DFT results

Li<sub>i</sub> in monoclinic YAl<sub>3</sub>N<sub>4</sub> in Cm (atomically ordered alloy) was studied in DD-RSH-CAM, where its d<sub>NN</sub>(Li–N) at q = +1 equals 2.07 Å.